{"formula": "PtPb2", "sg": "I4/mcm", "case": "r2SCAN structure", "xc": "HSE06", "average Fermi velocity [×10⁵ m/s]": 9.19}
{"formula": "SiN(CH₃)₂ on Si-terminated TiSi(210) (b < c < a setting)", "xc": "rev-vdW-DF2", "remark": "this method missed its lab check", "E_f (vs. CH₄(g), NH₃(g), SiH₄(g), H₂(g)) [eV]": 0.70}